Calculations on GaSe (P6_3/mmc) (started as NiAs type) with HSE06+D3(BJ) yield a density of states within about 0.2 eV of the Fermi level of 0.234 states/eV per atom and a mean Fermi velocity of 10.46 10⁵ m/s.